Simulation summary

Q: What does PBEsol give for zinc blende Al0.67Sc0.33N with Lu on 8.33% of the cation sites (stress-free, one quasi-random Al28Sc16Lu4N48 cell) (remark: not checked against measurements)?
A: The energy relative to the wurtzite phase is 125.2 meV per formula unit.

Q: What does PBEsol give for layered hexagonal (held flat) Ga0.75Sc0.25N with B on 4.17% of the cation sites (stress-free, one quasi-random Ga34Sc12B2N48 cell) (remark: not checked against measurements)?
A: The energy relative to the wurtzite phase is 238.9 meV per formula unit.

Q: What does LDA give for zinc blende Al<sub>0.67</sub>Sc<sub>0.33</sub>N with O on 6.25% of the anion sites and compensating vacancies on 2.08% of the cation sites (stress-free, one quasi-random Al31Sc16N45O3 cell) (remark: not checked against measurements)?
A: The energy relative to the wurtzite phase is 117.3 meV per formula unit.

Q: What does PBEsol give for zinc blende GaN with Ca on 12.5% of the cation sites and compensating vacancies on 4.17% of the N sites (stress-free, one quasi-random Ga42Ca6N46 cell) (remark: not checked against measurements)?
A: The energy relative to the wurtzite phase is 37.0 meV per formula unit.